DFT results

With r2SCAN, we obtain for the In vacancy paired with a H interstitial defect (V$_{In}$–H$_{i}$) in cubic In$_{2}$O$_{3}$ (charge -2, C1 symmetry, local vibrational mode: the highest of 3, mainly a stretch of O-H) (remark: rough, as the stretch pulls hard on its neighbours) a H→D isotope shift of the defect's harmonic vibrational frequency of -897.3 1/cm, a ν(H)/ν(D) (harmonic, H → D at the defect) of 1.372 and a ¹⁶O → ¹⁸O isotope shift of the harmonic frequency for an O atom 0.99 Å from the defect H atom of -11.2 1/cm.

With r2SCAN, we obtain for F on the O site paired with a H interstitial defect (F$_{O}$–H$_{i}$) in monoclinic hafnium zirconium oxide (HfZrO$_{4}$) (space group Pc) (polar orthorhombic phase, Hf and Zr in alternate (001) planes, charge 0, at a 3-fold site of O, C1 symmetry, local vibrational mode: the 2nd highest of 3) a H→D isotope shift of the defect's harmonic vibrational frequency of -329.0 1/cm and a ν(H)/ν(D) (harmonic, H → D at the defect) of 1.370.

Calculations on C on the Si site paired with a Na interstitial defect (C$_{Si}$–Na$_{i}$) in α-quartz SiO$_{2}$ (charge +1, C1 symmetry, local vibrational mode: the 2nd highest of 5, in a phonon gap) with r2SCAN (remark: its lab check passed, but had no case like this) yield a harmonic isotopic shift Δν relative to ¹²C on ¹³C labeling of the defect's C atom of -14.7 1/cm.

Calculations on substitutional Te paired with a N interstitial defect (Te$_{Si}$–N$_{i}$) in Si (charge +1, Cs symmetry, local vibrational mode: the 2nd highest of 3) with r2SCAN yield a change in harmonic vibrational frequency on ¹⁵N labelling of the ¹⁴N atom of the defect of -14.4 1/cm and a change in harmonic wavenumber when one silicon-28 atom 1.74 Å from the defect's nitrogen is replaced by silicon-30 of -5.5 1/cm.

With r2SCAN, we obtain for a H interstitial defect paired with a N interstitial defect (H$_{i}$–N$_{i}$) in monoclinic HfO$_{2}$ (space group P2$_{1}$/c) (charge +2, C1 symmetry, local vibrational mode: the highest of 4, mainly a stretch of N-H) (remark: the structure may be metastable in r2SCAN) a H→D isotope shift of the defect's harmonic vibrational frequency of -868.4 1/cm, a ν(H)/ν(D) (harmonic, H → D at the defect) of 1.365 and a change in harmonic vibrational frequency on ¹⁵N labelling of the ¹⁴N atom of the defect of -7.5 1/cm.

Calculations on P on the Si site paired with a native C interstitial (P$_{Si}$–C$_{i}$) in 4H-SiC (4H polytype, charge 0, Cs symmetry, local vibrational mode: the highest of 4, mainly a stretch of C-C) with r2SCAN yield a harmonic isotopic shift Δν relative to ¹²C on ¹³C labeling of the defect's C atom of -34.5 1/cm and a ¹²C→¹³C isotope shift of the harmonic frequency for one C atom 1.40 Å from the defect's C of -20.0 1/cm.

Calculations on the O vacancy paired with a H interstitial defect (V$_{O}$–H$_{i}$) in monoclinic ZrO$_{2}$ (space group P2$_{1}$/c) (charge -1, at a 4-fold site of O, C1 symmetry, local vibrational mode: the 2nd highest of 2) with r2SCAN (remark: the structure may be metastable in r2SCAN) yield a ¹⁶O → ¹⁸O isotope shift of the harmonic frequency for an O atom 2.32 Å from the defect H atom of -1.9 1/cm.

With r2SCAN, we obtain for B on the Mg site paired with B on the Mg site (BMg–BMg) in magnesium oxide (MgO) (charge 0, C2 symmetry, local vibrational mode: the 3rd highest of 6, shared by the defect's B and B) (remark: its lab check passed, but had no case like this; the structure may be metastable in r2SCAN) a harmonic isotope shift for ¹¹B → ¹⁰B at both B atoms of the defect of 22.9 1/cm.

With r2SCAN, we obtain for C on Al's site next to C on O's site in alpha-Al2O3 (space group R-3c) (charge +3, C1 symmetry, local vibrational mode: the highest of 4, shared by the defect's C and C) (remark: its lab check passed, but had no case like this; the structure may be metastable in r2SCAN) a ¹²C→¹³C isotope shift of the harmonic frequency with both defect C atoms substituted of -47.6 1/cm.

Calculations on a H interstitial defect (H$_{i}$) in CuAu-I ordered GaInAs$_{2}$ (space group P$\bar{4}$m2) (In and Ga in alternate (001) planes (the real alloy is mostly random), charge +1, Cs symmetry, local vibrational mode: the 2nd highest of 3, a bend or wag of H across its bond to As) with r2SCAN (remark: less sure, as it changed much in a smaller cell) yield a H→D isotope shift of the defect's harmonic vibrational frequency of -126.1 1/cm and a ν(H)/ν(D) (harmonic, H → D at the defect) of 1.374.

With r2SCAN, we obtain for interstitial F next to interstitial H in diamond-cubic Ge (space group Fd-3m) (at the measured lattice, charge 0, C3v symmetry, local vibrational mode: the highest of 3, mainly a stretch of Ge-H) (remark: the structure may be metastable in r2SCAN; rough, as the stretch pulls hard on its neighbours) a H→D isotope shift of the defect's harmonic vibrational frequency of -597.2 1/cm and a ν(H)/ν(D) (harmonic, H → D at the defect) of 1.408.

With r2SCAN, we obtain for As on C's site next to interstitial C in C (space group Fd-3m) (charge 0, Cs symmetry, local vibrational mode: the highest of 4 found about its light atoms, mainly a stretch of C-C) (remark: the defect's name may not fit its relaxed structure; the defect has a further local mode, which wasn't calculated) a harmonic isotopic shift Δν relative to ¹²C on ¹³C labeling of the defect's C atom of -25.8 1/cm and a ¹²C→¹³C isotope shift of the harmonic frequency for one C atom 1.33 Å from the defect's C of -38.6 1/cm.

With r2SCAN, we obtain for O on P's site next to Zn on Ga's site in zinc-blende GaP (space group F-43m) (charge 0, C3v symmetry, local vibrational mode: the highest of 2, 2-fold degenerate) (remark: may lie within the host's longitudinal optical band) an isotopic shift in harmonic frequency when the defect's ¹⁶O is replaced by ¹⁸O of -15.9 1/cm.

Calculations on S on the As site paired with Si on the As site (SAs–SiAs) in gallium arsenide (GaAs) (charge 0, Cs symmetry, local vibrational mode: the 3rd highest of 3, mainly a stretch of Ga-Si) with r2SCAN yield a Δω$_{harm}$ (²⁸Si→³⁰Si at defect Si) of -10.0 1/cm.

Calculations on C on the Si site (CSi) in β-Si$_{3}$N$_{4}$ (charge -2, C1 symmetry, local vibrational mode: the 2nd highest of 2 found about its light atoms, in a phonon gap) with r2SCAN (remark: its lab check passed, but had no case like this; the defect has a further local mode, which wasn't calculated; may lie within the host's longitudinal optical band) yield a harmonic isotopic shift Δν relative to ¹²C on ¹³C labeling of the defect's C atom of -7.4 1/cm.